DFT results

Task: estimate the r²SCAN+rVV10 result for HfO₂:(Ta,N) in the polar Pca2₁ phase, 3.12% cation-site Ta and 1.56% anion-site N (at zero stress, single quasirandom Hf₃₁TaO₆₃N supercell without domain walls, tensor axes: 1 long axis, 3 along P (P = 0 in fluorite)) (remark: not checked against measurements).
Answer: stiffness matrix element C11 411 GPa, stiffness matrix element C22 421 GPa, stiffness matrix element C33 413 GPa, stiffness matrix element C23 136 GPa, stiffness matrix element C13 120 GPa and stiffness matrix element C12 157 GPa

Task: estimate the r²SCAN+rVV10 result for AlN (wurtzite), Ca content 8.33% and Zr content 8.33% of cation sites ((0001)-oriented film at +3% biaxial strain, single Al₄₀Ca₄Zr₄N₄₈ special quasirandom structure, monodomain) (remark: not checked against measurements).
Answer: stiffness matrix element C11 290 GPa, stiffness matrix element C12 109 GPa, stiffness matrix element C13 110 GPa, stiffness matrix element C33 220 GPa and stiffness matrix element C44 113 GPa

Task: estimate the r²SCAN+rVV10 result for Al–Ga co-doped polar o-phase ZrO₂ (Pca2_1) with Al on 6.25% and Ga on 6.25% of cation sites, compensated by vacancies on 3.12% of O sites (at zero stress, single quasirandom Zr₂₈Al₂Ga₂O₆₂ supercell without domain walls, tensor axes: 1 long axis, 3 along P (P = 0 in fluorite)) (remark: not checked against measurements; the polar phase is strongly distorted).
Answer: stiffness matrix element C11 296 GPa, stiffness matrix element C22 366 GPa, stiffness matrix element C33 365 GPa, stiffness matrix element C23 128 GPa, stiffness matrix element C13 93 GPa and stiffness matrix element C12 119 GPa

Q: What does LDA give for Ce-doped polar orthorhombic HfO₂ (Pca2₁) with Ce on 6.25% of cation sites (coherently strained (001) film, -1% biaxial, disorder represented by one Hf₃₀Ce₂O₆₄ quasirandom cell, single ferroelectric domain, 1-axis long, 3-axis parallel to the fluorite-referenced polarization) (remark: not checked against measurements)?
A: The stiffness matrix element C11 is 445 GPa, the stiffness matrix element C22 is 416 GPa, the stiffness matrix element C33 is 414 GPa, the stiffness matrix element C23 is 153 GPa, the stiffness matrix element C13 is 150 GPa and the stiffness matrix element C12 is 194 GPa.

Q: What does r2SCAN give for AlN (wurtzite), Sc content 16.7% of cation sites (unstressed single-domain crystal, disorder represented by a single Al₄₀Sc₈N₄₈ quasirandom cell)?
A: The stiffness matrix element C11 is 352 GPa, the stiffness matrix element C12 is 144 GPa, the stiffness matrix element C13 is 122 GPa, the stiffness matrix element C33 is 287 GPa and the stiffness matrix element C44 is 111 GPa.

Q: What does r²SCAN+rVV10 give for polar Pca2₁ Hf₀.₅Zr₀.₅O₂ containing Sr on 6.25% of cation sites together with compensating O-site vacancies on 3.12% of O sites (coherently strained (111) film, -2% biaxial, disorder represented by one Hf₁₅Zr₁₅Sr₂O₆₂ quasirandom cell, single ferroelectric domain, 1-axis long, 3-axis parallel to the fluorite-referenced polarization) (remark: not checked against measurements)?
A: The stiffness matrix element C11 is 383 GPa, the stiffness matrix element C22 is 369 GPa, the stiffness matrix element C33 is 369 GPa, the stiffness matrix element C23 is 127 GPa, the stiffness matrix element C13 is 134 GPa and the stiffness matrix element C12 is 163 GPa.

Task: estimate the PBEsol result for polar orthorhombic (Pca21) Hf0.5Zr0.5O2 with Al on 3.12% of the cation sites and F on 1.56% of the anion sites (stress-free, one quasi-random Zr16Hf15AlO63F cell, single domain, axis 1 the long one and 3 along the polarization as counted from fluorite) (remark: not checked against measurements).
Answer: stiffness matrix element C11 355 GPa, stiffness matrix element C22 380 GPa, stiffness matrix element C33 374 GPa, stiffness matrix element C23 128 GPa, stiffness matrix element C13 107 GPa and stiffness matrix element C12 138 GPa

Q: What does HSE06 give for GaN (wurtzite, compensated vacancies, cation sites 4.17% vacant, N sites 4.17% vacant) (Ga₄₆N₄₆ supercell, zero stress, monodomain)?
A: The stiffness matrix element C11 is 315 GPa, the stiffness matrix element C12 is 114 GPa, the stiffness matrix element C13 is 84 GPa, the stiffness matrix element C33 is 329 GPa and the stiffness matrix element C44 is 80 GPa.

Q: What does r2SCAN give for AlN (wurtzite), Gd content 33.3% of cation sites ((0001)-oriented film at 0% biaxial strain, single Al₃₂Gd₁₆N₄₈ special quasirandom structure, monodomain) (remark: not checked against measurements)?
A: The stiffness matrix element C11 is 245 GPa, the stiffness matrix element C12 is 124 GPa, the stiffness matrix element C13 is 116 GPa, the stiffness matrix element C33 is 238 GPa and the stiffness matrix element C44 is 68 GPa.

Task: estimate the PBEsol result for AlN (wurtzite), Sr content 8.33% and Ti content 8.33% of cation sites (unstressed single-domain crystal, disorder represented by a single Al₄₀Sr₄Ti₄N₄₈ quasirandom cell) (remark: not checked against measurements).
Answer: stiffness matrix element C11 302 GPa, stiffness matrix element C12 132 GPa, stiffness matrix element C13 111 GPa, stiffness matrix element C33 277 GPa and stiffness matrix element C44 89 GPa

Task: estimate the r²SCAN+rVV10 result for GaN (wurtzite), La content 8.33% of cation sites ((0001)-oriented film at 0% biaxial strain, single Ga₄₄La₄N₄₈ special quasirandom structure, monodomain) (remark: not checked against measurements).
Answer: stiffness matrix element C11 305 GPa, stiffness matrix element C12 132 GPa, stiffness matrix element C13 104 GPa, stiffness matrix element C33 337 GPa and stiffness matrix element C44 80 GPa

Q: What does PBEsol give for GaN (wurtzite), Sr content 4.17% and Si content 4.17% of cation sites (unstressed single-domain crystal, disorder represented by a single Ga₄₄Sr₂Si₂N₄₈ quasirandom cell) (remark: not checked against measurements)?
A: The stiffness matrix element C11 is 317 GPa, the stiffness matrix element C12 is 124 GPa, the stiffness matrix element C13 is 97 GPa, the stiffness matrix element C33 is 351 GPa and the stiffness matrix element C44 is 84 GPa.

Q: What does r2SCAN give for polar Pca2₁ Hf₀.₅Zr₀.₅O₂ containing Mg on 3.12% of cation sites together with compensating O-site vacancies on 1.56% of O sites (coherently strained (111) film, -3% biaxial, disorder represented by one Zr₁₆Hf₁₅MgO₆₃ quasirandom cell, single ferroelectric domain, 1-axis long, 3-axis parallel to the fluorite-referenced polarization) (remark: not checked against measurements)?
A: The stiffness matrix element C11 is 421 GPa, the stiffness matrix element C22 is 415 GPa, the stiffness matrix element C33 is 402 GPa, the stiffness matrix element C23 is 142 GPa, the stiffness matrix element C13 is 140 GPa and the stiffness matrix element C12 is 177 GPa.

Task: estimate the LDA result for BeO (wurtzite), Zn content 4.17% of cation sites (unstressed single-domain crystal, disorder represented by a single Be₄₆Zn₂O₄₈ quasirandom cell) (remark: not checked against measurements).
Answer: stiffness matrix element C11 442 GPa, stiffness matrix element C12 136 GPa, stiffness matrix element C13 102 GPa, stiffness matrix element C33 483 GPa and stiffness matrix element C44 135 GPa

Q: What does r²SCAN+rVV10 give for wurtzite Al0.67Sc0.33N with Hf on 12.5% of the cation sites and compensating vacancies on 4.17% of the cation sites (stress-free, one quasi-random Al24Sc16Hf6N48 cell, single domain) (remark: not checked against measurements)?
A: The stiffness matrix element C11 is 273 GPa, the stiffness matrix element C12 is 161 GPa, the stiffness matrix element C13 is 133 GPa, the stiffness matrix element C33 is 169 GPa and the stiffness matrix element C44 is 112 GPa.

Q: What does r2SCAN give for AlN (wurtzite), Sc content 8.33% of cation sites (unstressed single-domain crystal, disorder represented by a single Al₄₄Sc₄N₄₈ quasirandom cell)?
A: The stiffness matrix element C11 is 377 GPa, the stiffness matrix element C12 is 141 GPa, the stiffness matrix element C13 is 115 GPa, the stiffness matrix element C33 is 331 GPa and the stiffness matrix element C44 is 116 GPa.

Task: estimate the r²SCAN+rVV10 result for Al₀.₇₅Sc₀.₂₅N (wurtzite), Ga content 50% of cation sites (unstressed single-domain crystal, disorder represented by a single Ga₂₄Sc₁₂Al₁₂N₄₈ quasirandom cell) (remark: not checked against measurements).
Answer: stiffness matrix element C11 311 GPa, stiffness matrix element C12 144 GPa, stiffness matrix element C13 123 GPa, stiffness matrix element C33 269 GPa and stiffness matrix element C44 88 GPa

Task: estimate the PBEsol result for GaN (wurtzite), Y content 33.3% of cation sites ((0001)-oriented film at -1% biaxial strain, single Ga₃₂Y₁₆N₄₈ special quasirandom structure, monodomain) (remark: not checked against measurements).
Answer: stiffness matrix element C11 228 GPa, stiffness matrix element C12 126 GPa, stiffness matrix element C13 118 GPa, stiffness matrix element C33 215 GPa and stiffness matrix element C44 53 GPa

Q: What does HSE06 give for AlN (wurtzite), Ca content 33.3% and Ta content 16.7% of cation sites (unstressed single-domain crystal, disorder represented by a single Al₂₄Ca₁₆Ta₈N₄₈ quasirandom cell) (remark: not checked against measurements)?
A: The stiffness matrix element C11 is 188 GPa, the stiffness matrix element C12 is 97 GPa, the stiffness matrix element C13 is 91 GPa, the stiffness matrix element C33 is 131 GPa and the stiffness matrix element C44 is 69 GPa.

Q: What does LDA give for AlN (wurtzite), B content 12.5% and Gd content 12.5% of cation sites (unstressed single-domain crystal, disorder represented by a single Al₃₆B₆Gd₆N₄₈ quasirandom cell) (remark: not checked against measurements)?
A: The stiffness matrix element C11 is 282 GPa, the stiffness matrix element C12 is 129 GPa, the stiffness matrix element C13 is 124 GPa, the stiffness matrix element C33 is 263 GPa and the stiffness matrix element C44 is 80 GPa.

Q: What does LDA give for ZnO (wurtzite), Mg content 50% of cation sites ((0001)-oriented film at -3% biaxial strain, single Zn₂₄Mg₂₄O₄₈ special quasirandom structure, monodomain) (remark: not checked against measurements)?
A: The stiffness matrix element C11 is 222 GPa, the stiffness matrix element C12 is 137 GPa, the stiffness matrix element C13 is 118 GPa, the stiffness matrix element C33 is 262 GPa and the stiffness matrix element C44 is 35 GPa.

Q: What does LDA give for Hf₀.₅Zr₀.₅O₂:(La,Ta) in the polar Pca2₁ phase, on 6.25% and 6.25% of cation sites respectively (coherently strained (001) film, -2% biaxial, disorder represented by one Hf₁₄Zr₁₄La₂Ta₂O₆₄ quasirandom cell, single ferroelectric domain, 1-axis long, 3-axis parallel to the fluorite-referenced polarization) (remark: not checked against measurements)?
A: The stiffness matrix element C11 is 442 GPa, the stiffness matrix element C22 is 407 GPa, the stiffness matrix element C33 is 411 GPa, the stiffness matrix element C23 is 162 GPa, the stiffness matrix element C13 is 160 GPa and the stiffness matrix element C12 is 206 GPa.

Task: estimate the LDA result for GaN (wurtzite), Lu content 8.33% of cation sites ((0001)-oriented film at -3% biaxial strain, single Ga₄₄Lu₄N₄₈ special quasirandom structure, monodomain) (remark: not checked against measurements).
Answer: stiffness matrix element C11 372 GPa, stiffness matrix element C12 177 GPa, stiffness matrix element C13 128 GPa, stiffness matrix element C33 415 GPa and stiffness matrix element C44 77 GPa

Q: What does HSE06 give for Zr-doped polar orthorhombic (Pca2_1) HfO₂ with Zr on 25% of cation sites, the dopants filling adjacent cation planes normal to the polar phase's c axis in turn (stress-free Hf₂₄Zr₈O₆₄ cell, monodomain, 1 = long axis, 3 = polarization direction with fluorite as the nonpolar reference) (remark: not checked against measurements)?
A: The stiffness matrix element C11 is 378 GPa, the stiffness matrix element C22 is 420 GPa, the stiffness matrix element C33 is 411 GPa, the stiffness matrix element C23 is 133 GPa, the stiffness matrix element C13 is 107 GPa and the stiffness matrix element C12 is 144 GPa.